GFN1-xTB (tight binding) run on TiO2 in Pnma (remark: doubtful: it relaxed to a cell whose proportions differ from the given one's by over 8%) finished: ΔE relative to Pbca = 127.9 meV per atom
PBEsol run on ferroelectric orthorhombic hafnia finished: ΔE relative to Pbca = 12.46 meV per atom
PET-MAD-S 1.6 (machine-learned potential) run on palladium disulfide (PdS2) in P-3m1 (remark: doubtful: it includes the strain energy of another functional's geometry) finished: ΔE relative to Pbca = 134.7 meV per atom
LAK run on CdAs in P63/mmc (remark: doubtful: it includes the strain energy of another functional's geometry) finished: ΔE relative to Pbca = 354.6 meV per atom
PET-OMat-S (machine-learned potential) run on cubic tungsten(VI) oxide finished: ΔE relative to Pbca = 0.000 meV per atom
PBEsol run on silver difluoride (AgF2) in Fm-3m (remark: doubtful: it includes the strain energy of another functional's geometry) finished: ΔE relative to Pbca = 146.4 meV per atom
PET-OMat-S (machine-learned potential) run on cadmium antimonide (CdSb) in F-43m finished: ΔE relative to Pbca = 206.6 meV per atom